Computed values

TM run on Mg4Pt2InAl (space group P-6m2), Sn_In, 1 out of 4 (remark: doubtful: it includes the strain energy of another functional's geometry) finished: substitution energy E_sub = -0.45 eV
r²SCAN run on NbMo2ReS8 (space group Imm2), neutral S vacancy (site 4 of 4), 24-atom cell, from the pure elements (remark: doubtful: it includes the strain energy of another functional's geometry) finished: formation energy E_f = 2.93 eV
DFT-LDA run on K2CdGeO4 (space group I-4) (remark: doubtful) finished: mh* (harmonic average over directions) = 4.544 mₑ
GGA-PBEsol run on CeRu4Sn6 (space group I-42m), (001) facet, slab thickness = 9.7 Å finished: vacuum work function = 4.65 eV